Computed values

hybrid DFT (HSE06) predicts that tungsten at the hafnium position next to tin at the hafnium position in monoclinic HfO2 (charge -2, spin 1, about C1 symmetry, nucleus: Hf with 7 O at 2.06 to 2.26 Å, 3.39 Å from the atom with the most spin) (remark: hardly checked against measurements for such a metal; the isotropic part lacks core polarization) has an A_iso(¹⁷⁷Hf) of 6.82 MHz and a dipolar ¹⁷⁷Hf hyperfine coupling constant T (A∥ = a_iso + 2T) of -0.22 MHz.